DFT results

half-Heusler IrZrSb by TASK => mean electron effective mass 0.41 electron masses
BeMg4Se5 in I-4 by PBEsol+D3(BJ) => mean electron effective mass 0.18 electron masses